| compound | space group | case | method | remark | substitution energy [eV] |
|---|---|---|---|---|---|
| monoclinic Sr2Bi2O5 | No. 14 | Bi-site Zn, 1/8 substitution | r2SCAN+SOC | doubtful: it includes the strain energy of another functional's geometry | 1.04 |
| tetragonal Sc4Ge2N | No. 139 | N-site C, 1/5 substitution | r2SCAN meta-GGA | - | 2.18 |
| Pt3Ag | P-6m2 | Cu substituting for Ag, 1 in 9 | DFT (PBEsol) | - | -0.11 |
| LiNbO2 | P63/mmc | Zn substituting for Li, 1 in 8 | r2SCAN+rVV10 | - | 4.49 |
| tetragonal strontium hafnate | - | Sr-site Lu, 1/6 substitution | AM05 | doubtful: it includes the strain energy of another functional's geometry | 2.47 |
| tetragonal Mg12PtIn3 | No. 123 | In-site Sn (site 2 of 2), 1/6 substitution | r2SCAN meta-GGA | - | -0.10 |
| β-zirconium monosilicide | No. 63 | Si-site In, 1/12 substitution | AM05 | doubtful: it includes the strain energy of another functional's geometry | 1.98 |
| Yb5Cu2Cd | Fmmm | Lu substituting for Yb (3-fold site), 1 in 20 | r2SCAN meta-GGA | doubtful: it includes the strain energy of another functional's geometry | 0.31 |